compound, case, functional, remark, "ICOHP(Br-Ti), mean for added Br bonded to 1 Ti [eV]", "mean ICOBI per Br–Ti bond, added Br with 1 Ti neighbours"
"initially bare TiN(100), after adsorbing 8.4 Br per nm²", 0.71 nm² cell, r2SCAN+rVV10, from a provisional projection, -4.43, 1.02
"initially bare rutile TiO2(110), after adsorbing 0.9 HBr per nm²", 1.15 nm² cell, r2SCAN+rVV10, from a provisional projection; sensitive to the slab's thickness, -3.86, 0.89